DFT (r2SCAN) run on Nd2NiPdO5 (space group P2/m, monoclinic) finished: ΔHf = -2.42 eV/atom
r2SCAN+rVV10 run on TlIn3S3 (space group Pnnm) finished: ΔHf = -0.63 eV/atom
DFT (r2SCAN) run on Pd5Au7 (space group Imm2, orthorhombic) finished: ΔHf = -0.11 eV/atom
r2SCAN+D4 run on LiAgSe (space group P4/nmm) finished: ΔHf = -0.75 eV/atom